First-principles data

In3Ga2N5 (R3m)
functional: r2SCAN meta-GGA
E_f: -0.2 eV/atom

Mg3PtGa3Ge2 (P-62m)
functional: PET-OMat-S (machine-learned potential)
E_f: -0.3 eV/atom

HfZr2S6 (hafnium zirconium sulfide) (#162)
functional: r²SCAN+D3(BJ)
E_f: -1.9 eV/atom

AgHg3BiO6 (silver mercury bismuth oxide) (#167)
functional: WC
remark: doubtful: it includes the strain energy of another functional's geometry
E_f: -0.5 eV/atom

YbCuSb2 (ytterbium copper antimonide) (#129)
functional: HSE06 hybrid DFT
remark: doubtful: it includes the strain energy of another functional's geometry
E_f: -0.6 eV/atom

Ir2VTe3Se3 (#8)
functional: r2SCAN meta-GGA
E_f: -0.4 eV/atom

Mg3Au2In2Ge2 (Cm)
functional: MACE-MPA-0 (machine-learned potential)
E_f: -0.2 eV/atom

BaSr3Bi2S (barium strontium bismuth sulfide) (#107)
functional: DFT (PBEsol)
E_f: -1.3 eV/atom

La6As2S (#12)
functional: SevenNet-l3i5 (machine-learned potential)
remark: doubtful: it relaxed to a cell whose proportions differ from the given one's by over 8%
E_f: -1.1 eV/atom

Cr2Sc2CSi2 (#12)
functional: PET-OMat-S (machine-learned potential)
E_f: -0.6 eV/atom

CsRbCd2P2 (cesium rubidium cadmium phosphide) (#164)
functional: r²SCAN+D4+SOC
E_f: -0.4 eV/atom

HfPo (#194)
functional: MS-PBEl
remark: doubtful: it includes the strain energy of another functional's geometry
E_f: -0.2 eV/atom

intermetallic WCoPt2 (#139)
functional: HSE06 hybrid DFT
remark: doubtful: it includes the strain energy of another functional's geometry
E_f: -0.2 eV/atom

intermetallic Sc3RhCu2 (#164)
functional: vdW-DF3-opt2
remark: doubtful: it includes the strain energy of another functional's geometry
E_f: -0.6 eV/atom

intermetallic TaPt2Ni (#59)
functional: optB86b-vdW
remark: doubtful: it includes the strain energy of another functional's geometry
E_f: -0.7 eV/atom

TaNb2 (Cmmm)
functional: PET-MAD-S 1.6 (machine-learned potential)
E_f: 0.0 eV/atom

CaFe3O4 (calcium iron oxide) (#221)
functional: RPA@r²SCAN
E_f: -1.8 eV/atom

HgZnSTe (P2)
functional: DFT-LDA
remark: doubtful: it includes the strain energy of another functional's geometry
E_f: -0.3 eV/atom

PtSbAs (P213)
functional: rMS-RPBEl
remark: doubtful: it includes the strain energy of another functional's geometry
E_f: -0.5 eV/atom

CaNi2In2 (C2/m)
functional: TM
remark: doubtful: it includes the strain energy of another functional's geometry
E_f: -0.2 eV/atom

InAlPSb (P3m1)
functional: r2SCAN meta-GGA
E_f: -0.3 eV/atom

intermetallic Pd4Pt4Sn (#139)
functional: optPBE-vdW
E_f: -0.2 eV/atom

SnHg2SiP4 (#40)
functional: optB88-vdW
remark: doubtful: it includes the strain energy of another functional's geometry
E_f: 0.0 eV/atom

LiSr4Nb3O12 (lithium strontium niobium oxide) (#229)
functional: HSE06 hybrid DFT
E_f: -3.0 eV/atom

Bi6Se4S2Te3 (Cm)
functional: rev-vdW-DF2
E_f: -0.4 eV/atom

Ni5Pt3Si4 (nickel platinum silicide) (#121)
functional: PET-OMat-S (machine-learned potential)
E_f: -0.5 eV/atom

Fe2Ga2S5 (iron gallium sulfide) (#164), two-dimensional structure, number of layers: 1
functional: r²SCAN+rVV10
remark: not the ground state
E_f: -0.7 eV/atom

Pt2Ca2SiGe5 (#38)
functional: DFT (PBEsol)
E_f: -0.6 eV/atom

intermetallic Zr8In4Al3Ga (#139)
functional: r2SCAN meta-GGA
E_f: -0.5 eV/atom

intermetallic Ta5Nb3Co8 (#8)
functional: MACE-MPA-0 (machine-learned potential)
E_f: -0.2 eV/atom

Ca6SiGeO2 (#225)
functional: DFT-LDA
E_f: -1.8 eV/atom

W2Si (Fddd)
functional: N12
remark: doubtful: it includes the strain energy of another functional's geometry
E_f: -0.2 eV/atom